Simulation summary

Task: estimate the DFT-PBEsol result for a single W adatom on the Ru(0001) surface whose outermost layer is one-quarter Ga (remark: the same calculation in r2SCAN+rVV10 missed its lab check on metal adatoms; the added element's arrangement is assumed).
Answer: ΔE_ads from the free atom (negative = exothermic) -7.465 eV

Task: estimate the r²SCAN+rVV10 result for a single Y adatom on bare AlN(10-10) (remark: this method missed its lab check on metal adatoms).
Answer: ΔE_ads from the free atom (negative = exothermic) -4.441 eV